DFT results

When N-site C in beta-silicon nitride [No. 176] (2c N site (threefold axis), q = +1, C off-site, no free-carrier scattering, 1×10²⁰ cm⁻³, direction-averaged) is calculated with r2SCAN + T-matrix and Boltzmann transport (remark: this method missed its lab check on dopants that give free carriers; the defect's scattering is probably a little low; this method makes the pure crystal's conductivity far too high), the defect-induced thermal resistivity at 300 K is 2.2 m K/kW.